Within DFT (r2SCAN), ZrPdSb in Pnma is found to have an average DOS within approximately ±0.4 eV of the Fermi level of 0.469 states/eV per atom.